DFT results

When Pt_Rh in Rh₂CdO₄ (space group No. 141) (1 in 8) is calculated with LDA, the calculated largest gap near EF is 0.455 eV and the calculated energy gap between occupied and unoccupied states is 0.000 eV.
When Zn_Al (site 2 of 2) in AlInSb₂ (space group No. 160) (1 in 8) is calculated with HSE06, the calculated largest gap near EF is 0.992 eV and the calculated energy gap between occupied and unoccupied states is 0.000 eV.
When C substituting for N (next to 1 Al and 3 Ga) in InGa5Al2N8 (space group P-4m2) (1 in 16) is calculated with HSE06 (remark: doubtful: the cell isn't fully relaxed), the calculated largest gap near EF is 2.357 eV and the calculated energy gap between occupied and unoccupied states is 0.000 eV.
We ran HISS on Zn₄Cd₄S₅Te₃ (space group No. 156) and found that its calculated largest gap near EF is 0.945 eV and its calculated energy gap between occupied and unoccupied states is 0.945 eV.
We ran B3LYP on Se_F (3-fold site) in KH₄F₅ (space group No. 88) (1 in 20) and found that its calculated largest gap near EF is 3.659 eV, its calculated energy gap between occupied and unoccupied states is 2.139 eV and its net spin magnetization integrated over the cell is 1 μB.
When O_F in potassium trifluorostannate(II) (space group No. 148) (8.33% O) is calculated with DD-r²SCANH (remark: doubtful), the calculated largest gap near EF is 4.180 eV.
We ran MN12-SX on Y3Sc2InN6 (space group Cm) and found that its calculated largest gap near EF is 1.836 eV and its calculated energy gap between occupied and unoccupied states is 1.836 eV.
Experimentally, CdSiP2 (I-42d) has a band gap of 2.21 eV (chalcopyrite). When cadmium silicon phosphide (space group No. 122) is calculated with HSE12, the calculated largest gap near EF is 2.250 eV and the calculated energy gap between occupied and unoccupied states is 2.250 eV.